Within r²SCAN with HSE06 band edges, a nitrogen dopant on an oxygen site (N_O) in β-Lu2Si2O7 (2c site at fractional coordinates (0, 0, 0.5), growth optimized for forming this defect) is found to have an energy of formation for net charge +1 with the electron chemical potential at the VBM of 0.89 eV.
Within r²SCAN with HSE06 band edges, a chlorine dopant on an oxygen site (Cl_O) in ringwoodite (Mg2SiO4) (Δμ at the growth limit of lowest defect ΔH_f) is found to have an energy of formation for net charge +1 with the electron chemical potential at the VBM of -0.96 eV and an energy of formation for net charge -1 with the electron chemical potential at the VBM of 10.29 eV.